Si2Cl6 adsorbed on Ni-terminated δ-Ni2Si(100) (axes b < a < c) precovered with 22.9 Ni per nm², 1.05 nm² cell by RPBE//rev-vdW-DF2 (remark: the same calculation in rev-vdW-DF2 missed its lab check on clean surfaces) → ΔE_ads (negative for stable adsorption) 0.53 eV, adsorption energy relative to that on the clean surface (positive = destabilized) 0.26 eV
the reaction Co(tmeda)Cl2* → CoCl2* + tmeda* on Si-terminated CoSi2(111) precovered with 5.4 CH3 per nm², 1.49 nm² cell, tmeda: tetramethylethylenediamine by rev-vdW-DF2 (remark: this method missed its lab check on clean surfaces' barriers; the surface itself rearranges; DFT didn't follow the whole path) → activation barrier relative to the adsorbed reactant 1.08 eV, ΔE_a,app (covered − clean), with gas-phase reference states 0.68 eV